Calculated properties

polar orthorhombic Hf0.5Zr0.5O2 (space group 29) with cation-site Ni at 6.25% and compensating O vacancies on 3.12% of the O sublattice, stress-free, one quasi-random Hf15Zr15Ni2O62 cell | r2SCAN+rVV10 | mean Born effective charge on Ni atoms: 2.16 e | mean Born effective charge on Hf atoms: 5.20 e | mean Born effective charge on Zr atoms: 5.31 e | mean Born effective charge on O atoms: -2.61 e